Simulation summary

| compound | symmetry | case | theory | remark | energy of formation [eV/atom] | experiment |
|---|---|---|---|---|---|---|
| ZnxMg1−xGeAs2 (x = 0.125) | No. 122 | random substitutional alloy | DFT-r2SCAN | - | -0.34 | - |
| cristobalite-type BPO4 | No. 82 | - | DFT-r2SCAN | - | -2.48 | - |
| KAgSe | No. 129 | - | r2SCAN+rVV10 | - | -0.80 | - |
| trirutile MgTa2O6 | - | - | DFT-r2SCAN | - | -3.13 | - |
| HfxY1−xIrGe (x = 0.5) | No. 62 | random substitutional alloy | DFT-r2SCAN | - | -0.94 | - |
| InxGa1−xN (x = 0.25) | No. 186 | random substitutional alloy | DFT-r2SCAN | - | -0.48 | - |
| PtCu2.25Fe0.75 | No. 221 | random substitutional alloy | DFT-r2SCAN | - | -0.15 | - |
| ordered CdTe0.25Se0.75 | No. 25 | - | r2SCAN+rVV10 | - | -0.67 | - |
| MgxCr1−xO (x = 0.75) | No. 225 | random substitutional alloy | DFT-r2SCAN | The cell didn't keep the structure that is given, since it was strained by 5%, so its values are those of a distorted form | -2.62 | - |
| MgTixGe1−xO3 (x = 0.75) | No. 148 | random substitutional alloy | DFT-r2SCAN | - | -3.00 | - |
| PdTe1−xBix (x = 0.75) | No. 194 | random substitutional alloy | DFT-r2SCAN | - | -0.32 | - |
| BaIn2As2 | No. 10 | - | r2SCAN+rVV10 | - | -0.81 | - |
| MgGa2V3O8 | C2/m | - | DFT-r2SCAN | - | -2.50 | - |
| Ba6ZrO8 | No. 225 | - | DFT-r2SCAN | - | -2.99 | - |
| HfxZn1−xRh (x = 0.233) | No. 221 | random substitutional alloy | DFT-r2SCAN | - | -0.67 | - |
| Ba0.7Sr1.3CuO3 | Immm | random alloy | DFT-r2SCAN | - | -2.26 | - |
| Fe5Ni3 | Cmmm | - | DFT-r2SCAN | - | -0.05 | - |
| Mg0.75Zn0.25Se | P63mc | random alloy | r2SCAN+rVV10 | - | -1.29 | - |
| MoO2(TeO3) | No. 14 | - | r2SCAN+rVV10 | - | -1.66 | - |
| Ca0.5Sr3.5IrO6 | No. 167 | random substitutional alloy | DFT-r2SCAN | - | -2.52 | - |
| Ag2CoScF7 | No. 74 | - | r2SCAN+U | - | -2.61 | - |
| Magnéli phase Ti6O11 | - | - | r2SCAN+U | - | -3.26 | formation enthalpy -5248.1 kJ/mol (298 K) |
| Sc2.5Mn2.5Ge3 | P63/mcm | random alloy | DFT-r2SCAN | - | -0.51 | - |
| Si5O(PO4)6 | No. 148 | - | DFT-r2SCAN | - | -2.60 | - |
| (CoxCu1−x)2MnSn (x = 0.75) | No. 225 | random substitutional alloy | DFT-r2SCAN | - | -0.10 | - |
| zero-dimensional perovskite Cs4PbBr6 | - | - | r2SCAN+rVV10 | - | -1.80 | - |
| LaPdAs | P63/mmc | - | DFT-r2SCAN | - | -1.40 | - |
| BaSr3Ir | Cmc21 | - | r2SCAN+rVV10 | - | -0.15 | - |
| Ni5GaSe2 | I4/mmm | - | r2SCAN+rVV10 | - | -0.36 | - |
| CdTe1−xSex (x = 0.257) | No. 216 | random substitutional alloy | r2SCAN+rVV10 | - | -0.56 | - |
| Co(Sn1−xZrx)2 (x = 0.25) | No. 140 | random substitutional alloy | DFT-r2SCAN | - | -0.08 | - |
| Sr2CdI6 | No. 162 | - | r2SCAN+rVV10 | - | -1.50 | - |